First-principles data

formula & symmetry & functional & lowest optical phonon at the zone centre (negative if imaginary) [cm⁻¹] \\
\hline
HfV₃O₈ & Immm, No. 71 & MACE-MPA-0 (machine-learned potential) & -114.2 \\